SnWO4 (Pnna); r2SCAN meta-GGA; shear modulus G 44 GPa; modulus of elasticity in tension 111 GPa
Mg2CdZnS4 (I-42m); r2SCAN meta-GGA; shear modulus G 23 GPa; modulus of elasticity in tension 61 GPa
V3C (Cmcm); r2SCAN meta-GGA; shear modulus G 144 GPa; modulus of elasticity in tension 364 GPa
BaAuGa2Ge (I4mm); r2SCAN meta-GGA; shear modulus G 29 GPa; modulus of elasticity in tension 75 GPa
NbNi2B2 (C2/m); r2SCAN meta-GGA; shear modulus G 128 GPa; modulus of elasticity in tension 330 GPa
Hf2TcOs (Fm-3m); r2SCAN meta-GGA; shear modulus G 106 GPa; modulus of elasticity in tension 273 GPa
double perovskite Y2NiRuO6; r2SCAN meta-GGA; shear modulus G 77 GPa; modulus of elasticity in tension 204 GPa
Tl2Sn2S5 (C2/c); r2SCAN+rVV10; shear modulus G 15 GPa; modulus of elasticity in tension 40 GPa
Sc3AsS2 (Immm); r2SCAN+rVV10; shear modulus G 64 GPa; modulus of elasticity in tension 159 GPa
HfCuGe (I4/mmm); DFT (PBEsol); shear modulus G 87 GPa; modulus of elasticity in tension 220 GPa
SrPd2Tl2 (Pnma); r2SCAN meta-GGA; shear modulus G 12 GPa; modulus of elasticity in tension 33 GPa
tungsten digermanide (I4/mmm); r2SCAN meta-GGA; shear modulus G 156 GPa; modulus of elasticity in tension 368 GPa
Ca2ZrO4 (Pbam); r2SCAN meta-GGA; shear modulus G 74 GPa; modulus of elasticity in tension 187 GPa
TiNbGa (P6_3/mmc); r2SCAN meta-GGA; shear modulus G 87 GPa; modulus of elasticity in tension 220 GPa
Pd8Te (I4/mmm); r2SCAN meta-GGA; shear modulus G 30 GPa; modulus of elasticity in tension 86 GPa
HfTi6Sn4 (R-3m); r2SCAN meta-GGA; shear modulus G 45 GPa; modulus of elasticity in tension 119 GPa
K9Y3Si12O32F2 (P-1); r2SCAN meta-GGA; shear modulus G 34 GPa; modulus of elasticity in tension 86 GPa
CaAl2Si2-type BaCd2As2; r2SCAN+rVV10; shear modulus G 30 GPa; modulus of elasticity in tension 76 GPa
HfTa2Se6 (C2/m); r2SCAN+rVV10; shear modulus G 28 GPa; modulus of elasticity in tension 68 GPa
GaSb2Te (P4/mmm); r2SCAN+rVV10; shear modulus G 27 GPa; modulus of elasticity in tension 69 GPa
BaPb2O2Te (P21/m); r2SCAN+rVV10; shear modulus G 16 GPa; modulus of elasticity in tension 41 GPa
monazite-type lanthanum arsenate (P2_1/c); r2SCAN meta-GGA; shear modulus G 47 GPa; modulus of elasticity in tension 123 GPa
NaCeS2 (R-3m); r2SCAN meta-GGA; shear modulus G 26 GPa; modulus of elasticity in tension 65 GPa
TaMnIr2 (Fm-3m); r2SCAN meta-GGA; shear modulus G 75 GPa; modulus of elasticity in tension 205 GPa
monoclinic sodium nickel oxide; r2SCAN+U+rVV10; shear modulus G 83 GPa; modulus of elasticity in tension 206 GPa
CaTiMo(AsO4)3 (R3c); r2SCAN+U; shear modulus G 44 GPa; modulus of elasticity in tension 116 GPa
Ca3GeN3 (R-3); r2SCAN+rVV10; shear modulus G 58 GPa; modulus of elasticity in tension 141 GPa
Ag2HgO2 (P4_32_12); r2SCAN meta-GGA; shear modulus G 14 GPa; modulus of elasticity in tension 39 GPa
BaTiGe3O9 (P-6c2); r2SCAN meta-GGA; shear modulus G 47 GPa; modulus of elasticity in tension 123 GPa
CuSe6Cl2 (P-1); r2SCAN meta-GGA; shear modulus G 7 GPa; modulus of elasticity in tension 19 GPa
Cu2HgSiTeS3 (Cm); r2SCAN+rVV10; shear modulus G 26 GPa; modulus of elasticity in tension 70 GPa
ScB4 (P4/mbm); r2SCAN meta-GGA; shear modulus G 106 GPa; modulus of elasticity in tension 266 GPa